When Mn2FeAl3 (P4/mmm) is calculated with DFT (PBEsol), the isotropic aggregate V_S is 4.155 km s⁻¹ and the Debye characteristic temperature from elastic data is 597.7 K.

We ran MACE-MPA-0 (machine-learned potential) on Ba10InGa (I4/mmm) and found that its isotropic aggregate V_S is 1.337 km s⁻¹ and its Debye characteristic temperature from elastic data is 117.3 K.

We ran DFT (PBEsol) on Lu2B (Fm-3m) and found that its isotropic aggregate V_S is 1.840 km s⁻¹ and its Debye characteristic temperature from elastic data is 228.0 K.

When Mg4HgO5 (C2/m) is calculated with DFT (PBEsol), the isotropic aggregate V_S is 3.467 km s⁻¹ and the Debye characteristic temperature from elastic data is 527.0 K.

We ran r2SCAN meta-GGA on B4P2AsSb (P-4m2) and found that its isotropic aggregate V_S is 5.412 km s⁻¹ and its Debye characteristic temperature from elastic data is 740.4 K.

When Sn2HfSiO8 (Cmm2) is calculated with DFT (PBEsol), the isotropic aggregate V_S is 3.925 km s⁻¹ and the Debye characteristic temperature from elastic data is 584.2 K.

We ran DFT (PBEsol) on NaLiZnSnSe4 (Pc) and found that its isotropic aggregate V_S is 1.565 km s⁻¹ and its Debye characteristic temperature from elastic data is 175.5 K.

We ran DFT (PBEsol) on SrSiNb2O8 (C2/m) and found that its isotropic aggregate V_S is 2.765 km s⁻¹ and its Debye characteristic temperature from elastic data is 376.7 K.

We ran DFT (PBEsol) on Zn3InAlSe5S (R3) and found that its isotropic aggregate V_S is 2.203 km s⁻¹ and its Debye characteristic temperature from elastic data is 255.4 K.

We ran DFT (PBEsol) on Cd2Hg2SSeTe2 (Cmm2) and found that its isotropic aggregate V_S is 1.413 km s⁻¹ and its Debye characteristic temperature from elastic data is 152.0 K.

When BaSr2CaO4 (Cmmm) is calculated with MACE-MPA-0 (machine-learned potential), the isotropic aggregate V_S is 3.240 km s⁻¹ and the Debye characteristic temperature from elastic data is 410.8 K.

When YSc2Cu3O6 (C2/m) is calculated with MACE-MPA-0 (machine-learned potential), the isotropic aggregate V_S is 2.901 km s⁻¹ and the Debye characteristic temperature from elastic data is 403.3 K.